Crystal & Symmetry & Case & Theory & Remark & Result \\
\hline
gas-phase ligand exchange Sb(N(CH3)2)3 + Zn(C2H5)2 → Sb(N(CH3)2)2(C2H5) + Zn(N(CH3)2)(C2H5) & - & - & PBE0-D3(BJ)//ωB97X-D3(BJ) & not checked against measurements & ΔH of reaction at 298 K -8.0 kJ mol⁻¹ \\
tetragonal (P42/nmc) Hf0.25Zr0.75O2 with Sr on 6.25% of the cation sites and compensating vacancies on 3.12% of the O sites & - & stress-free, one quasi-random Zr23Hf7Sr2O62 cell & LDA & not checked against measurements; the tetragonal cell is distorted, and is tetragonal only on average; nearer to cubic than to tetragonal & mean optical dielectric constant 5.34 \\
hydroxylated (-111) face of monoclinic-phase ZrO$_{2}$ bearing 4.5 bridging OH groups per square nanometer & - & Cl atom (in Cl2Hf; bonded to Hf, and to Zr of the surface) of the adsorbed product of the step O-H* + O-HfCl3* → (O)2HfCl2* + HCl (earlier: HfCl4 binds at O-H and loses Cl as HCl), coverage 0.75 per nm² & PBEsol ΔSCF on r²SCAN+rVV10 geometries & not checked against measurements; the product may have lower forms & chemical shift ΔE$_{b}$ of the chlorine 2p3/2 binding energy relative to chlorine bonded to hafnium in HfCl$_{4}$ vapour -2.88 eV \\
alpha-quartz SiO2 & P3221 & Ge on Si's site next to interstitial F, in its lowest form at each charge & HSE06 & not checked against measurements & lowest principal elastic dipole moment at charge -1 and E$_{F}$ = E$_{v}$ (positive sign: defect expands the lattice) 1.2 eV; middle eigenvalue of the elastic dipole tensor, charge state -1, E$_{F}$ at the valence band maximum (positive for lattice expansion) 5.5 eV; largest elastic dipole eigenvalue at charge -1, Fermi energy at the valence-band maximum (positive if the lattice expands) 8.6 eV \\
gas-phase reaction WHCl$_{5}$ + H$_{2}$ → WH$_{2}$Cl$_{4}$ + HCl & - & - & ωB97X-D3(BJ) & - & length of the reacting W–Cl bond in the first reactant 2.28 Å; Mayer bond order of the first reactant's reacting tungsten–chlorine bond 1.12; atomic charge of W in the first reactant from Hirshfeld population analysis 0.53 e; length of the H-H bond of the second reactant that undergoes reaction 0.76 Å; Mayer bond order of the reacting H–H bond in the second reactant 1.00 \\
H-saturated Si(001)-(2×1) surface & - & reaction GeH3SiH3(g) + H* → SiH3* + GeH4(g) (exchange with a surface group; the molecule's Si atom gives one of its own H atoms to the leaving group, and takes the surface's) at a surface Si atom, 2.36 nm² cell & transition-state theory on RPBE//r²SCAN+rVV10 & not checked against measurements; a lower path may exist & log10 reaction rate (s⁻¹ per free site, from the gas, 1 Torr, 400 °C) -12.5; log10 reaction rate (s⁻¹ per free site, from the gas, 1 Torr, 600 °C) -9.0; log10 reaction rate (s⁻¹ per free site, from the gas, 1 Torr, 800 °C) -6.7; log10 reaction rate (s⁻¹ per free site, from the gas, 1 Torr, 1000 °C) -5.2 \\
wurtzite AlN & P63mc & Ge on Al's site next to interstitial H, charge +1, spin 1/2, about Cs symmetry, nucleus: Al with 4 N at 1.88 to 1.90 Å, 3.96 Å from the atom with the most spin & PBEsol on HSE06 geometries & this charge is never the stable one; the isotropic part lacks core polarization & isotropic component of the aluminum-27 hyperfine interaction 32.2 MHz; ²⁷Al dipolar hyperfine coupling b (A$_{∥}$ = a$_{iso}$ + 2b) 2.93 MHz \\
TiSi2 & Cmcm & C migration by the interstitial mechanism & RPBE on rescaled r²SCAN geometries & not checked against measurements & diffusion barrier along [001] without ZPE correction 1.58 eV; energy barrier for [001] diffusion with zero-point vibrational energy from r2SCAN 1.54 eV \\
Si$_{0.5}$Ge$_{0.5}$(001)/SiO$_{2}$ interface with Si$_{0.5}$Ge$_{0.5}$ pseudomorphically strained to Si & - & Si dangling bond (backed by two Si and one Ge, a centre of the Pb family) near the interface, 0.9 Å into the Si0.5Ge0.5 from interface 1, total charge 0, reaction: Si-F + H2O → Si-OH + HF & HSE06 & one path at one site in one model; not checked against measurements & transition-state energy E$_{TS}$ referenced to the isolated neutral passivated dangling bond and H$_{2}$O(g) 1.08 eV; FS energy vs. lone neutral passivated center and H$_{2}$O(g) 0.11 eV \\
Ir(Me-amd)(CO)$_{2}$ + H$_{2}$O → IrH(Me-amd)(OH)(CO)$_{2}$ (oxidative addition, gas phase) & - & Me-amd: N,N'-dimethylacetamidinate & ωB97X-D3(BJ) & - & distance in the product between the formerly bonded O and H atoms 2.60 Å; MBO of the broken O–H bond in the product 0.00; product Ir-O bond length (bond formed by the reaction) 2.02 Å; Ir-O Mayer BO (bond formed, product) 0.75; product Ir-H bond length (bond formed by the reaction) 1.60 Å; Ir-H Mayer BO (bond formed, product) 0.87 \\
tetragonal strontium titanate & I4/mcm, no. 140 & Ir on the Ti site, charge 0, spin 1/2, about C1 symmetry, nucleus: Ir with 6 O at 1.95 to 2.01 Å, part of the defect and with the most spin & DD-PBE0 on HSE06 geometries & transition-metal guests' couplings missed their lab check; some of the distortion may be the host's own; the orbital term is left out, and may be large; the isotropic part lacks core polarization & anisotropic ¹⁹³Ir hyperfine constant b (A∥ = a + 2b) -21.1 MHz \\
m-hafnium oxide & - & complex of an O self-interstitial and a H interstitial defect, net spin 1 μB at charge -2 and 0 μB at charge -3, in a metastable form at charge -2 & r²SCAN + one-dimensional multiphonon theory with HSE06 coupling & one charge is never the lowest (negative U); the pair isn't bound at some charges; from an extrapolated curve; such values missed their lab check badly, and real capture can be far faster & direct multiphonon electron capture cross-section at 300 K, charge state -2 4.5e-19 cm² \\
a single In adatom at an A step (with a square microfacet) of Rh(111) & - & - & RPBE & the same calculation in r2SCAN+rVV10 missed its lab check on metal adatoms & adatom binding energy at the foot of the step, relative to the free atom (negative if bound) -3.636 eV \\
zinc-blende SiGe & - & Ag on the Si site, an ordered alloy, charge 0, spin 1/2, about Cs symmetry, nucleus: Si with 4 Ge at 2.40 to 2.42 Å, 2.4 Å from the atom with the most spin, mean of 2 alike & DD-PBE0 on HSE06 geometries & not the lowest state that a search found; not HSE06's ground state; may be spin-contaminated; sensitive to the k-mesh; rough, as it's sensitive to the k-mesh; the isotropic part lacks core polarization & ²⁹Si Fermi contact term 11.0 MHz; ²⁹Si anisotropic HFCC A$_{aniso}$ (A∥ = A$_{iso}$ + 2A_aniso) 2.09 MHz \\
clean Al(111) & - & ordered monolayer of the carboxylic acid C5H10O2 (R-COOH → RCOO* + ½ H2, R = butyl), 4.15 molecules per nm², 2 per cell & rev-vdW-DF2 & not checked against measurements & work function Φ of the uncoated substrate 4.23 eV \\
alpha-alumina & - & complex of Y on the Al site and N on the O site, charge 0, spin 1/2, about C1 symmetry & PBEsol on HSE06 geometries & - & sum of Al atomic spin populations 0.01 electrons; sum of N atomic spin populations 0.76 electrons; sum of O atomic spin populations 0.20 electrons; sum of Y atomic spin populations 0.03 electrons \\
hydroxylated wurtzite ZnO(0001), with 5.6 bridging OH per nm² & - & reaction O-SnMe3* + H2O → O-SnMe2(OH)* + CH4 (co-reactant's ligand exchange; following O-H* + SnMe4 → O-SnMe3* + CH4; the grafted Sn is bonded to one O of the surface), 1.08 nm² cell & ωB97M-V//r²SCAN+rVV10 & r2SCAN+rVV10 missed its lab check on barriers; a higher saddle may lie on the way; the barrier may be largely the molecule's release from another site; the polar slab has an unscreened field; the saddle covers only a later part of the step; the saddle covers only part of the step & reverse barrier from the adsorbed products 1.41 eV \\
Al4Sb3As & P-43m & Cu on Al's site, an ordered alloy & HSE06 & this method missed its lab check & q$_{max}$ (stable charge states) 0.00 e; lowest value of q among the stable charge states -2 e \\
MgO & Fm-3m & Ga on Mg's site next to a vacancy of Mg, charge -1, atom: Ga with 6 O at 1.96 to 2.14 Å, part of the defect & r2SCAN & - & ground-state partial charge on gallium from Bader analysis 1.90 e \\
amorphous In-Ga-Zn oxide (In:Ga:Zn = 2:1:3) & - & In atom (bonded to 6 O; 3.14 Å from the defect) at an O vacancy holding one H (charge +1; as H on metal; the missing O was bonded to 2 In and 2 Zn; nearest metals Zn at 1.8 Å, In at 2.0 Å, In at 2.5 Å, Zn at 2.7 Å and In at 3.5 Å) & r2SCAN & such values missed their lab check, which had only other elements; a learned potential made the glass; the sign means little, as η is near 1 & ¹¹⁵In NMR quadrupolar coupling parameter C_Q -118 MHz; asymmetry parameter η of the electric field gradient tensor 0.97 \\
extra O atom at an interstitial site near the amorphous HfO$_{2}$/amorphous SiO$_{2}$ interface & - & 5.0 Å into the amorphous SiO2 from interface 1, bonded to 1 O + 1 Si at charge 0, bonded to 2 Si at charge -2 & HSE06 & one site in one model; a metastable level; this method missed its lab check & defect level (-1/-2) above E$_{V}$ of a-SiO$_{2}$ 4.27 eV; separation between the amorphous SiO$_{2}$ conduction-band edge and the -1/-2 trap level, E$_{C}$ − E$_{t}$ 3.20 eV \\
Pd$_{2}$Si (palladium silicide) & P-62m, no. 189 & vacancy-mediated Ru diffusion, on Pd's site, paired with a vacancy of Pd, rich limits set by the pure elements or spontaneous vacancies, ignoring other compounds & RPBE on r²SCAN geometries & the same calculation in r2SCAN missed its lab check; diffusion in real samples may be far faster & diffusion activation energy at the equilibrium vacancy concentration under Pd-rich conditions 2.69 eV; diffusion activation energy at the equilibrium vacancy concentration under Si-rich conditions 1.70 eV \\
perovskite modification of LaLuO$_{3}$ & - & (111) film at -2% biaxial strain, space group P21/c, pseudocubic axes a ≤ b ≤ c, single domain at 0 K and fixed strain & PBEsol & not checked against measurements & effective dielectric constant perpendicular to the film plane over a ±1 MV/cm field range 30.6; out-of-plane induced polarization at 1 MV/cm 2.62 μC/cm²; out-of-plane energy storage density at 1 MV/cm 1.32 J/cm³ \\
wurtzite BeO & P63mc & P on Be's site, charge +1, no free-carrier scattering, 1e20 defects/cm³ & r²SCAN + T-matrix and Boltzmann transport & this method missed its lab check on dopants that give free carriers; the defect's scattering is probably a little low & average inverse relaxation time for phonon-defect scattering at 3 THz (force-constant change ΔK only) 52 ns⁻¹; average inverse relaxation time for phonon-defect scattering at 4 THz (force-constant change ΔK only) 290 ns⁻¹; average inverse relaxation time for phonon-defect scattering at 6 THz (force-constant change ΔK only) 99 ns⁻¹; average inverse relaxation time for phonon-defect scattering at 8 THz (force-constant change ΔK only) 110 ns⁻¹; average inverse relaxation time for phonon-defect scattering at 12 THz (force-constant change ΔK only) 150 ns⁻¹; average inverse relaxation time for phonon-defect scattering at 16 THz (force-constant change ΔK only) 180 ns⁻¹ \\